Simulation summary

When YDyTb2N4 in No. 10 is calculated with r2SCAN shifted to the HSE06 gap, the zero-frequency electronic refractive index is 3.10, the optical permittivity ε_opt is 9.60, the refractive index n (λ = 589 nm) is 2.90, the birefringence in the long-wavelength limit is 0.002, the Δn at 589 nm is 0.004 and the photon energy hν at the 1 per micron onset of direct absorption is 1.18 eV.
We ran r2SCAN+U+rVV10 shifted to the HSE06 gap on FeMn2I6 in No. 12 and found that its zero-frequency electronic refractive index is 2.20, its optical permittivity ε_opt is 4.83, its refractive index n (λ = 589 nm) is 2.30, its birefringence in the long-wavelength limit is 0.085, its Δn at 589 nm is 0.113 and its Abbe number is 16.
When SnPbRb2Br6 in No. 14 is calculated with r2SCAN shifted to the HSE06 gap + SOC, the zero-frequency electronic refractive index is 2.16, the optical permittivity ε_opt is 4.67, the refractive index n (λ = 589 nm) is 2.40, the birefringence in the long-wavelength limit is 0.050, the Δn at 589 nm is 0.093 and the photon energy hν at the 1 per micron onset of direct absorption is 1.73 eV.
When Ga2SrI8 in No. 12 is calculated with r2SCAN shifted to the HSE06 gap + SOC, the zero-frequency electronic refractive index is 1.96, the optical permittivity ε_opt is 3.85, the refractive index n (λ = 589 nm) is 2.05, the birefringence in the long-wavelength limit is 0.054, the Δn at 589 nm is 0.061 and the Abbe number is 14.
When ScCa2SbO6 in No. 11 is calculated with r2SCAN shifted to the HSE06 gap, the zero-frequency electronic refractive index is 1.91, the optical permittivity ε_opt is 3.66, the refractive index n (λ = 589 nm) is 1.95, the birefringence in the long-wavelength limit is 0.019, the Δn at 589 nm is 0.020 and the Abbe number is 41.
We ran r2SCAN shifted to the HSE06 gap on Be2ZnTe3 in No. 9 and found that its zero-frequency electronic refractive index is 2.65, its optical permittivity ε_opt is 7.04, its refractive index n (λ = 589 nm) is 2.83, its birefringence in the long-wavelength limit is 0.017, its Δn at 589 nm is 0.022 and its Abbe number is 12.
We ran r2SCAN shifted to the HSE06 gap on Nb2YO5N in No. 1 and found that its zero-frequency electronic refractive index is 2.30, its optical permittivity ε_opt is 5.31, its refractive index n (λ = 589 nm) is 2.39, its birefringence in the long-wavelength limit is 0.155, its Δn at 589 nm is 0.176 and its Abbe number is 22.
We ran r2SCAN shifted to the HSE06 gap on PtRaTeO6 in No. 149 and found that its zero-frequency electronic refractive index is 1.99, its optical permittivity ε_opt is 3.97, its refractive index n (λ = 589 nm) is 2.04, its birefringence in the long-wavelength limit is 0.128, its Δn at 589 nm is 0.148 and its Abbe number is 26.
When MgFeVP4O14 in No. 1 is calculated with r2SCAN+U shifted to the HSE06 gap, the zero-frequency electronic refractive index is 1.66, the optical permittivity ε_opt is 2.76, the refractive index n (λ = 589 nm) is 1.69, the birefringence in the long-wavelength limit is 0.054, the Δn at 589 nm is 0.059 and the Abbe number is 26.
We ran r2SCAN shifted to the HSE06 gap on Mo2GaLiO8 in No. 2 and found that its zero-frequency electronic refractive index is 2.00, its optical permittivity ε_opt is 4.01, its refractive index n (λ = 589 nm) is 2.05, its birefringence in the long-wavelength limit is 0.057, its Δn at 589 nm is 0.062 and its Abbe number is 28.
When PuLiRbO3 in No. 11 is calculated with r2SCAN shifted to the HSE06 gap, the zero-frequency electronic refractive index is 1.86, the optical permittivity ε_opt is 3.47, the refractive index n (λ = 589 nm) is 1.93, the birefringence in the long-wavelength limit is 0.240, the Δn at 589 nm is 0.321 and the Abbe number is 11.
We ran r2SCAN shifted to the HSE06 gap on ZnRb4Si2O7 in No. 2 and found that its zero-frequency electronic refractive index is 1.58, its optical permittivity ε_opt is 2.49, its refractive index n (λ = 589 nm) is 1.59, its birefringence in the long-wavelength limit is 0.036, its Δn at 589 nm is 0.038 and its Abbe number is 54.